Computed values

PET-OMAD-S (machine-learned potential) run on hexagonal ScPt2Sn (P63/mmc), Ga on the Sn site (Ga_Sn), 1/8 substitution finished: substitution energy = -0.22 eV
SevenNet-l3i5 (machine-learned potential) run on TaIrSi (Pnma), Al substituting for Si, 1 in 8 finished: substitution energy = 0.42 eV
HSE06 run on MgV4AlC2 (P-6m2), Ge substituting for Al, 1 in 4 finished: substitution energy = 0.11 eV
r²SCAN+rVV10 run on tetragonal Co2HfSi2 (I4/mmm), Ir on the Co site (Ir_Co), 1/10 substitution finished: substitution energy = -0.39 eV
SevenNet-0 (machine-learned potential) run on corundum-type In2O3, Li on the In site (Li_In), 1/12 substitution finished: substitution energy = 2.77 eV
PBEsol run on CaFePN (P4/nmm), Zr substituting for Ca, 1 in 8 finished: substitution energy = -0.14 eV
PBEsol run on MgCuSnS4 (Imma), Bi substituting for Mg, 1 in 4 finished: substitution energy = 1.43 eV
r²SCAN run on tetragonal ZrMnPt2 (I4/mmm), Al on the Pt site (Al_Pt), 1/16 substitution finished: substitution energy = 1.14 eV
AM05 run on AlB2-type MgB2, Cr on the Mg site (Cr_Mg), 1/8 substitution (remark: doubtful: it includes the strain energy of another functional's geometry) finished: substitution energy = -0.44 eV
r²SCAN run on monoclinic V5S8 (C2/m), Au on the vanadium site (Au_V) (site 1 of 3), 1/10 substitution (remark: doubtful) finished: substitution energy = 3.75 eV
BEEF-vdW run on CaGa4O7 (C2/c), B substituting for Ga (site 2 of 2), 1 in 16 (remark: doubtful: it includes the strain energy of another functional's geometry) finished: substitution energy = -0.40 eV
PBEsol run on C40 CrSi2, W on the Cr site (W_Cr), 1/9 substitution finished: substitution energy = 0.49 eV
SevenNet-0 (machine-learned potential) run on PdTe2 (P-3m1), Br substituting for Te, 1 in 18 finished: substitution energy = -0.15 eV
r²SCAN run on Rh7Al (Fm-3m), Pd substituting for Rh (next to 2 Al and 10 Rh), 1 in 28 finished: substitution energy = 0.18 eV
r²SCAN+rVV10 run on rhombohedral Sr3CoPtO6 (R-3c), Ga on the Pt site (Ga_Pt), 1/4 substitution (remark: doubtful: it includes the strain energy of another functional's geometry) finished: substitution energy = -3.59 eV
r²SCAN+SOC run on TiRh3 (Pm-3m), Pd substituting for Rh, 1 in 24 finished: substitution energy = 0.09 eV
LDA run on PdGeS3, Fe on the Pd site (Fe_Pd) in a sheet, 1/4 substitution (remark: doubtful: it includes the strain energy of another functional's geometry) finished: substitution energy = -0.87 eV
HSE06 run on rhombohedral Zr3N4 (R-3m), P on the N site (P_N) (3-fold site), 1/28 substitution finished: substitution energy = 1.74 eV
MACE-MPA-0 (machine-learned potential) run on cubic TiRhCo4 (F-43m), Mg on the Ti site (Mg_Ti), 1/4 substitution finished: substitution energy = 1.38 eV
r²SCAN run on WMn2Si (P4/mmm), Ge substituting for Si, 1 in 8 finished: substitution energy = 1.04 eV
PBEsol run on monoclinic PdAl3 (P21/m), Si on the Al site (Si_Al) (3-fold site), 1/36 substitution finished: substitution energy = 0.98 eV
PBEsol run on hexagonal LaAg3Al2 (P6/mmm), Zn on the Al site (Zn_Al), 1/12 substitution finished: substitution energy = 0.20 eV
PBEsol run on Mn3RhN (P-4m2), Ni substituting for Rh, 1 in 8 finished: substitution energy = 0.44 eV
SOGGA run on tetragonal Pd2Au2Al (I4/mmm), Sn on the Al site (Sn_Al), 1/5 substitution finished: substitution energy = 1.23 eV